First-principles data

Compound & Space group & Case & Functional & Result \\
\hline
ordered Pt$_{5}$In$_{0.5}$Ga$_{2.5}$ & No. 10 & - & GAM & formation energy from the elements -0.66 eV/atom \\
ordered W$_{0.5}$Mo$_{0.5}$ & No. 129 & neutral W vacancy (site 1 of 2), periodic cell with 32 atoms & N12 & electronic density of states near the Fermi level (within about 0.4 eV) 0.566 states/eV per atom \\